gas-phase electron-impact dissociative ionization CuCl(NH3) + e⁻ → NH3⁺ + CuCl + 2e⁻ by CCSD(T)//ωB97X-D3(BJ) (remark: not checked against measurements) -> thermochemical threshold at 0 K 12.05 eV
the aqueous conversion of [Bi(CH3N5)(OH)(H2O)5]²⁺ (distorted pentagonal bipyramidal, singlet, ligand bound by 1 ring N, protonated at ring N) to [Bi(CH3N5)(OH)(H2O)3]²⁺ (square pyramidal, singlet, ligand bound by 1 ring N, protonated at ring N), balanced by liquid water; ligand, in any protonation state: 5-aminotetrazolate by LC-ωPBE-D3(BJ)/SMD//B3LYP-D4 with no outer waters (remark: not checked against measurements) -> standard free energy change ΔG° at 25 °C -14.6 kJ mol⁻¹
the gas-phase reaction Ti(NEt2)(OMe)3 → Ti(OMe)3 + NEt2 by a collision-limit estimate on CCSD(T)//PBE0-D3(BJ) (remark: not checked against measurements) -> log10(k∞,max/s⁻¹) at 200 °C -12.1, log10(k∞,max/s⁻¹) at 300 °C -6.3, log10(k∞,max/s⁻¹) at 400 °C -2.2
InMe3 adsorbed on hydroxylated rutile SnO2(110), with 4.7 terminal OH and 4.7 bridging OH per nm², coverage 0.78 per nm², intact by r²SCAN+rVV10 (remark: at best metastable, as a reacted form is lower in r2SCAN+rVV10) -> closest bonding distance of adsorbate In to surface O 2.37 Å, largest change in In-C bond length on adsorption 0.025 Å